Within WC, Ga$_2$MoTi$_3$ (P4/mmm, no. 123) (remark: doubtful: it includes the strain energy of another functional's geometry) is found to have a ΔH$_f$ of -0.42 eV/atom.

Within r2SCAN meta-GGA, zirconium substituting for scandium (next to 1 Cu and 7 Pd) in CuPd$_2$Sc$_3$ (P$\bar{3}$m1, no. 164) (1 in 18) is found to have an electronic DOS in a window of about ±0.4 eV centered on the Fermi energy of 0.691 states/eV per atom.